First-principles data

Ru in P63/mmc, Y_Ru at the (0001) I1 stacking fault
functional: r2SCAN meta-GGA
Bader charge of Y at the site nearest the fault plane: 1.50 e
nearest-neighbor distance of Y on the site nearest the fault plane: 2.772 Å
QTAIM charge of Y at a site remote from the fault: 1.47 e
Y nearest-neighbour distance far from the fault plane: 2.746 Å
relaxation volume at a bulk-like site far from the fault plane: 9.9 Å^3

lone yttrium adatom on suspended monolayer 1H-WS2 with one W and three of its coordinating S atoms missing, cut from the upper surface, initial adsorption site, atom arriving from below
functional: r²SCAN+rVV10
Bader charge of Y: 1.73 e
Hirshfeld spin moment of Y: 0.01 Bohr magnetons
net spin magnetization: 1 Bohr magnetons
d_min(Y–S): 2.51 Å
d_min(Y–W): 3.00 Å

single Y atom on freestanding h-BN monolayer with a 21.8° tilt grain boundary of pentagon-heptagon (5-7) pairs containing B-B bonds, initial adsorption site, atom arriving from below
functional: r²SCAN+rVV10
Bader charge of Y: 1.04 e
Hirshfeld spin moment of Y: 0.86 Bohr magnetons
net spin magnetization: 1 Bohr magnetons
d_min(Y–B): 2.38 Å
d_min(Y–N): 2.59 Å

Y interstitial in a-Si3N4, net charge +3, mean of per-cell minimum-energy sites
functional: r2SCAN meta-GGA
remark: a learned potential made the glass; the guest binds to a flaw of the glass in some cells
Bader charge of Y: 2.12 e
net spin magnetization: 0 Bohr magnetons

interstitial Y atom in OSG (SiCOH) with two methyl groups per three Si atoms, q = +1, mean over supercells
functional: r2SCAN meta-GGA
remark: the glass is a bond-switching model; charge or spin leaves the guest in some cells; an electronic state is unsure; a saddle is unconfirmed
Bader charge of Y at the transition state of migration: 2.00 e
total magnetization at the diffusion saddle point: 0 Bohr magnetons
first-neighbor distance of Y at the saddle point for migration: 2.15 Å
host strain energy at the saddle point of the hop: 8.79 eV

bare bixbyite Y2O3(111), surface Y atom (bonded to 5 O; 0.8 Å below the surface's top heavy atom; one of 12 alike)
functional: r²SCAN on r²SCAN+rVV10 geometries
ground-state q_Bader(Y): 2.18 e
final-state partial charge on Y from Bader analysis, including the charge of the core hole: 2.48 e
difference between the highest and lowest initial-state Y 3d5/2 shifts of like atoms: 0.38 eV

Nb in Im-3m, substitutional Y on the Nb site at the maximum of the generalized stacking fault energy (GSFE) curve for 1/2[1-11] slip on the (110) plane
functional: r2SCAN meta-GGA
Bader charge of Y at the site nearest the fault plane: 1.15 e
nearest-neighbor distance of Y on the site nearest the fault plane: 2.935 Å
QTAIM charge of Y at a site remote from the fault: 1.13 e
Y nearest-neighbour distance far from the fault plane: 2.986 Å
relaxation volume at a bulk-like site far from the fault plane: 9.3 Å^3

one Y atom on free-standing monolayer 1H-MoS2 with two neighbouring S vacancies in the upper face, where it lands from below
functional: r²SCAN+rVV10
Bader charge of Y: 1.82 e
Hirshfeld spin moment of Y: 0.00 Bohr magnetons
net spin magnetization: 1 Bohr magnetons
d_min(Y–S): 2.48 Å
d_min(Y–Mo): 3.33 Å

an extra Y atom in amorphous InGaZnO4, charge +3, mean over cells
functional: r2SCAN meta-GGA
remark: a learned potential made the glass
Bader charge of Y at the transition state of migration: 2.22 e
total magnetization at the diffusion saddle point: 0 Bohr magnetons
first-neighbor distance of Y at the saddle point for migration: 2.09 Å
host strain energy at the saddle point of the hop: 6.62 eV

single Y atom on freestanding pristine monolayer MoSe2 in the 1H phase, relaxed adsorption geometry
functional: r²SCAN+rVV10
Bader charge of Y: 1.16 e
Hirshfeld spin moment of Y: 1.29 Bohr magnetons
net spin magnetization: 3 Bohr magnetons
d_min(Y–Se): 2.75 Å
d_min(Y–Mo): 3.58 Å

an extra Y atom in amorphous Ti42C17N41, relaxed from the largest voids, mean over sites
functional: r2SCAN meta-GGA
remark: a learned potential made the glass
QTAIM charge of Y at the saddle point of the hop with the smallest migration barrier: 1.95 e
atoms-in-molecules (AIM) volume of Y at the saddle of the easiest diffusion jump: 13.7 Å^3
local moment on the Y atom at the top of the lowest migration barrier: 0.0 Bohr magnetons
nearest-neighbor distance of Y at the saddle point of the lowest-barrier hop: 2.18 Å

single Y atom on freestanding 1T-SnS2 monolayer with two S vacancies at nearest sites on opposite faces, relaxed adsorption geometry
functional: r²SCAN+rVV10
Bader charge of Y: 1.76 e
Hirshfeld spin moment of Y: 0.03 Bohr magnetons
net spin magnetization: 1 Bohr magnetons
d_min(Y–S): 2.53 Å
d_min(Y–Sn): 2.99 Å

NiSi in Pnma, Y replacing Ni
functional: r2SCAN meta-GGA
Bader charge on Y: 1.50 e
Y site moment, m(Y): 0.0 Bohr magnetons
V_rel: 21.5 Å^3
d_min(Y-Ni): 2.63 Å
d_min(Y-Si): 2.67 Å

single Y atom on free-standing graphene with an O-doped divacancy (4 rim C atoms replaced by O), relaxed adsorption geometry
functional: r²SCAN+rVV10
Bader charge of Y: 2.10 e
Hirshfeld spin moment of Y: 0.00 Bohr magnetons
net spin magnetization: 0 Bohr magnetons
d_min(Y–O): 2.14 Å
d_min(Y–C): 2.39 Å

interstitial Y atom in amorphous hydrogenated silicon carbonitride, a-SiCN:H, containing 39 at.% H, net charge +2, mean of per-cell minimum-energy sites
functional: r2SCAN meta-GGA
remark: the glass is a bond-switching model; charge or spin leaves the guest in some cells
Bader charge of Y: 1.91 e
net spin magnetization: 1 Bohr magnetons

InSb in F-43m, yttrium replacing indium at the intrinsic stacking fault on the (111) plane, q = 0
functional: r²SCAN (VASP)
Bader charge of Y at the site nearest the fault plane: 1.7 e
distance from Y on the site closest to the fault plane to its nearest Sb neighbor: 2.979 Å
off-center displacement of Y at the site closest to the fault plane: 0.05 Å
QTAIM charge of Y at a site remote from the fault: 1.7 e
shortest Y–Sb bond length far from the fault: 2.975 Å
off-site shift Δr(Y) at a site remote from the fault: 0.01 Å